sodium tellurite (#14); r2SCAN; BTE-calculated LTC along the a axis at room temperature using r2SCAN: 1.84 W/(m·K); BTE-calculated b-direction phonon thermal conductivity κph at room temperature in r2SCAN: 1.81 W/(m·K); lattice thermal conductivity κL in the c direction at room temperature from the phonon BTE with the r2SCAN functional: 1.89 W/(m·K); phonon mean free path at 50% cumulative lattice thermal conductivity at room temperature (BTE, r2SCAN): 15.6 nm; mean κ_lat at room temperature with no phonon–isotope scattering (r2SCAN phonon BTE): 1.86 W/(m·K); fractional four-phonon contribution to the inverse lifetime of heat-carrying phonons at room temperature from Boltzmann transport theory at the r2SCAN level: 12.2 %
YScO2(O2) (#12); r2SCAN; BTE-calculated LTC along the a axis at room temperature using r2SCAN: 14.62 W/(m·K); BTE-calculated b-direction phonon thermal conductivity κph at room temperature in r2SCAN: 13.60 W/(m·K); lattice thermal conductivity κL in the c direction at room temperature from the phonon BTE with the r2SCAN functional: 10.32 W/(m·K); phonon mean free path at 50% cumulative lattice thermal conductivity at room temperature (BTE, r2SCAN): 28.7 nm; mean κ_lat at room temperature with no phonon–isotope scattering (r2SCAN phonon BTE): 12.84 W/(m·K); fractional four-phonon contribution to the inverse lifetime of heat-carrying phonons at room temperature from Boltzmann transport theory at the r2SCAN level: 3.2 %
LuSnSbO6 (#14); r2SCAN; BTE-calculated LTC along the a axis at room temperature using r2SCAN: 7.86 W/(m·K); BTE-calculated b-direction phonon thermal conductivity κph at room temperature in r2SCAN: 6.45 W/(m·K); lattice thermal conductivity κL in the c direction at room temperature from the phonon BTE with the r2SCAN functional: 6.24 W/(m·K); phonon mean free path at 50% cumulative lattice thermal conductivity at room temperature (BTE, r2SCAN): 70.4 nm; mean κ_lat at room temperature with no phonon–isotope scattering (r2SCAN phonon BTE): 6.88 W/(m·K); fractional four-phonon contribution to the inverse lifetime of heat-carrying phonons at room temperature from Boltzmann transport theory at the r2SCAN level: 4.1 %
SrSiN2 (#14); r2SCAN; BTE-calculated LTC along the a axis at room temperature using r2SCAN: 3.60 W/(m·K); BTE-calculated b-direction phonon thermal conductivity κph at room temperature in r2SCAN: 4.49 W/(m·K); lattice thermal conductivity κL in the c direction at room temperature from the phonon BTE with the r2SCAN functional: 5.38 W/(m·K); phonon mean free path at 50% cumulative lattice thermal conductivity at room temperature (BTE, r2SCAN): 5.9 nm; mean κ_lat at room temperature with no phonon–isotope scattering (r2SCAN phonon BTE): 4.33 W/(m·K); fractional four-phonon contribution to the inverse lifetime of heat-carrying phonons at room temperature from Boltzmann transport theory at the r2SCAN level: 8.7 %